When magnesium orthotitanate (space group Imma) is calculated with HSE06, the maximum first-shell Ti–neighbour separation r$_{max}$ is 1.873 Å. We ran GGA-PBEsol on TiVIr$_6$ (space group P$\bar{6}$m2) (at 10 GPa) and found that its volume per atom is 13.5 Å³/atom. When Ca$_2$Mo$_2$NO$_5$ (space group P4/mmm) is calculated with r2SCAN+rVV10, the ΔH$_f$ is -2.36 eV atom⁻¹. We ran HSE06 on AgInSiSe4 (space group I-4) and found that its calculated direct band gap is 2.373 eV and its harmonic average of the effective mass of holes over crystal directions is 0.968 m_e. When BaRh$_2$Sn (space group P6$_3$/mmc) is calculated with LDA+SOC, the ΔH$_f$ is -0.42 eV atom⁻¹. We ran LDA on TaCo (space group Pm$\bar{3}$m) (remark: not the ground state; doubtful) and found that its volume per atom is 13.5 Å³/atom. We ran GGA-PBEsol on cesium hexafluorobromate (space group R$\bar{3}$m) (remark: doubtful) and found that its harmonic average of the effective mass of holes over crystal directions is 6.049 m_e. We ran PET-OMAD-S (machine-learned potential) on LaCuAuGa$_2$ (space group I$\bar{4}$m2) and found that its lowest optical phonon frequency at Γ (imaginary shown as negative) is 31.16 1/cm. We ran PBEsol+D3 on TlSnBi (space group I4mm) (remark: doubtful: it relaxed to a cell whose proportions differ from the given one's by over 8%) and found that its mean density of states in a window of roughly ±0.2 eV centred on E$_F$ is 0.525 states/eV per atom and its average electron speed at the Fermi level is 9.927 10⁵ m/s. We ran GGA-PBEsol on Ag$_2$CoGeSe$_4$ (space group Pmn2$_1$) (remark: not the ground state) and found that its mean density of states in a window of roughly ±0.4 eV centred on E$_F$ is 0.499 states/eV per atom, its spin polarization near the Fermi level is -43.49 % and its largest atomic spin magnetic moment is 1.913 μ_B. When Mg$_4$MnSe$_4$Te (space group I$\bar{4}$) is calculated with PBEsol+DMFT, the largest persistent d-electron local moment in the paramagnet is 4.841 μ_B and the largest instantaneous d-shell moment m$_{inst}$ is 4.858 μ_B. When ordered Mg$_{0.5}$Zn$_{0.5}$O (space group P3m1) is calculated with r²SCAN (remark: doubtful: it includes the strain energy of another functional's geometry), the energy per atom referenced to the C2/m structure is 3.36 meV per atom. When In5C3N (space group P63mc) is calculated with r²SCAN, the cell length a is 3.708 Å, the unit cell dimension c is 25.34 Å, the volumetric mass density is 6.869 g cm⁻³ and the mean nearest-neighbour (NN) spacing is 2.198 Å. We ran CHGNet 0.3.0 (machine-learned potential) on ordered HgSe$_{0.75}$Te$_{0.25}$ (space group R3m) ((0001) biaxial strain, ε$_∥$ = +2%, ε$_⊥$ = 0) and found that its strain energy is 5.348 meV per atom and its average in-plane stress (tensile positive) is 1.474 GPa. When Ni$_2$Se (space group Cmcm) is calculated with r2SCAN+rVV10, the cell length a is 3.525 Å, the unit cell dimension b is 14.48 Å, the unit cell dimension c is 3.581 Å, the volumetric mass density is 7.134 g cm⁻³ and the mean nearest-neighbour (NN) spacing is 2.289 Å. When BeHg$_2$ZnTe$_4$ (space group R3m) is calculated with MACE-MPA-0 (machine-learned potential), the VRH shear modulus G is 16.88 GPa, the Hill-averaged Young's modulus is 44.59 GPa, the c$_{11}$ is 64.92 GPa, the c$_{12}$ is 30.36 GPa, the c$_{13}$ is 25.01 GPa and the c$_{33}$ is 84.10 GPa.